Q: What does TASK on r2SCAN geometries give for Te-site-doped CdTe (F-43m) with 2.3×10²⁰ P atoms per cm³ (1.56% of that sublattice) (periodic dopant array, charge state q = 0, cell fixed to the undoped r2SCAN+rVV10 lattice, no SOC) (remark: the same calculation in HSE06 missed its lab check)?
A: The blue shift of the absorption edge is 0.133 eV, the hole optical mass is 0.631 m₀ and the Drude plasma frequency is 0.703 eV.

Q: What does LAK on r2SCAN geometries give for Sb-site-doped GaSb (F-43m) with 2.7×10²⁰ Si atoms per cm³ (1.56% of that sublattice) (periodic dopant array, charge state q = 0, cell fixed to the undoped r2SCAN+rVV10 lattice, no SOC) (remark: the same calculation in HSE06 missed its lab check)?
A: The Moss–Burstein shift from rigid-band doping of the pure host to the same hole concentration is 0.319 eV, the optical effective mass m*<sub>opt</sub> (undoped host, rigid bands, same hole concentration) is 0.310 m₀ and the unscreened plasma energy of the undoped host in the rigid-band approximation at the same hole concentration is 1.10 eV.

Task: estimate the r2SCAN result for Ga-site-doped GaAs (F-43m) with 3.4×10²⁰ Zr atoms per cm³ (1.56% of that sublattice) (without spin-orbit coupling, periodic arrangement of neutral dopant atoms, undoped bulk r2SCAN cell dimensions) (remark: the same calculation in HSE06 missed its lab check; dopant states pin the Fermi level, so the carrier count is an estimate).
Answer: optical bandgap increase with E<sub>F</sub> raised rigidly in the undoped host bands to give the same electron count 0.193 eV, rigid-band conductivity effective mass of the pure host at the same free-electron density 0.104 m₀ and bare plasma frequency ω<sub>p</sub> of the pristine host under rigid-band n-type doping to the same carrier density 0.302 eV

Q: What does TASK on r2SCAN geometries give for Zn2SnO4 (P4122) with Si on 3.12% of the Zn sites (7.7×10²⁰ cm⁻³) (periodic array of neutral dopants, site beside 4 O, at the undoped r2SCAN lattice, site symmetry 2, no spin-orbit coupling) (remark: the same calculation in HSE06 missed its lab check; another form is close in energy, and other methods may prefer it)?
A: The optical bandgap increase with E<sub>F</sub> raised rigidly in the undoped host bands to give the same electron count is 1.284 eV, the rigid-band conductivity effective mass of the pure host at the same free-electron density is 0.487 m₀ and the bare plasma frequency ω<sub>p</sub> of the pristine host under rigid-band n-type doping to the same carrier density is 2.09 eV.

Q: What does TASK on r2SCAN geometries give for MgZnO<sub>2</sub> (Pmc2₁) with 3.12% W on the Mg site, 6.6×10²⁰ W atoms/cm³ (ordered alloy host, neutral periodic dopants, undoped r2SCAN lattice kept, Wyckoff site symmetry m, no SOC) (remark: the same calculation in HSE06 missed its lab check; another form is close in energy, and other methods may prefer it)?
A: The optical bandgap increase with E<sub>F</sub> raised rigidly in the undoped host bands to give the same electron count is 0.695 eV, the rigid-band conductivity effective mass of the pure host at the same free-electron density is 0.459 m₀ and the bare plasma frequency ω<sub>p</sub> of the pristine host under rigid-band n-type doping to the same carrier density is 1.41 eV.

Q: What does r2SCAN give for GaAlAs<sub>2</sub> (P-4m2) with a substitutional Te concentration of 3.4×10²⁰/cm³ (1.56% of As lattice sites) (ordered alloy, neutral dopants in a periodic supercell, undoped r2SCAN lattice parameters, without SOC) (remark: the same calculation in HSE06 missed its lab check; the sampled k-points may miss some valleys)?
A: The blue shift of the absorption edge of the undoped host at the same electron concentration in jellium is 0.309 eV, the Drude effective mass of the pure host with as many conduction electrons on a homogeneous positive background is 0.276 m₀ and the unscreened plasma frequency of the undoped host with the same number of electrons in a jellium background is 1.31 eV.

Task: estimate the HSE06 on r2SCAN geometries result for GaAlAs<sub>2</sub> (P-4m2) with a substitutional Se concentration of 6.8×10²⁰/cm³ (3.12% of As lattice sites) (ordered alloy, neutral dopants in a periodic supercell, undoped r2SCAN lattice parameters, without SOC) (remark: this method missed its lab check; the sampled k-points may miss some valleys).
Answer: blue shift of the absorption edge of the undoped host at the same electron concentration in jellium 0.335 eV, Drude effective mass of the pure host with as many conduction electrons on a homogeneous positive background 0.323 m₀ and unscreened plasma frequency of the undoped host with the same number of electrons in a jellium background 1.71 eV

Task: estimate the LAK on r2SCAN geometries result for In-site-doped InAs (F-43m) with 5.6×10²⁰ Ca atoms per cm³ (3.12% of that sublattice) (periodic dopant array, charge state q = 0, cell fixed to the undoped r2SCAN+rVV10 lattice, no SOC) (remark: the same calculation in HSE06 missed its lab check).
Answer: Moss–Burstein shift from rigid-band doping of the pure host to the same hole concentration 0.353 eV, optical effective mass m*<sub>opt</sub> (undoped host, rigid bands, same hole concentration) 0.490 m₀ and unscreened plasma energy of the undoped host in the rigid-band approximation at the same hole concentration 1.25 eV